Calculated properties

Crystal	Case	Functional	Remark	Result
In-Zn-O in the amorphous phase (In:Zn at. ratio 1:5)	O atom (bonded to 2 In and 1 Zn; 3.48 Å from the defect) at interstitial H (charge +1; as a hydroxyl; nearest metals Zn at 2.3 Å, Zn at 2.4 Å, In at 2.5 Å, In at 2.7 Å and Zn at 2.9 Å)	DFT-r2SCAN	such values missed their lab check; a learned potential made the glass	¹⁷O NMR quadrupolar coupling parameter C_Q 4.70 MHz; η (EFG) 0.50
In2O3 (amorphous)	O atom (bonded to 3 In at 2.09 to 2.16 Å) (the higher in coupling of 2 such), pristine, quenched model 7	LAK on r²SCAN geometries	such values missed their lab check; a learned potential made the glass	¹⁷O NMR quadrupolar coupling parameter C_Q 6.12 MHz
Ga-Zn-O in the amorphous phase (Ga:Zn at. ratio 1:2)	O atom (bonded to 1 Ga and 2 Zn; 3.22 Å from the defect) at an O vacancy (charge +2; the missing O was bonded to 1 Ga and 2 Zn; nearest metals Zn at 2.4 Å, Ga at 2.4 Å, Zn at 3.0 Å, Zn at 3.2 Å and Zn at 3.5 Å)	HSE06 on r²SCAN geometries	such values missed their lab check; a learned potential made the glass	¹⁷O NMR quadrupolar coupling parameter C_Q 5.30 MHz
In-Zn-O in the amorphous phase (In:Zn at. ratio 2:1)	O atom (bonded to 3 In and 1 Zn; 3.63 Å from the defect) at an O vacancy (charge 0; the missing O was bonded to 1 In and 2 Zn; nearest metals Zn at 1.7 Å, In at 1.8 Å, Zn at 2.4 Å, In at 3.5 Å and In at 3.5 Å)	LAK on r²SCAN geometries	such values missed their lab check; a learned potential made the glass; includes a lasting rearrangement of the glass	¹⁷O NMR quadrupolar coupling parameter C_Q 1.46 MHz